Simulation summary

Formula  Space group  Functional  Computed least direct gap [eV]
Li3BiBrCl5  P1  GGA-PBEsol  3.77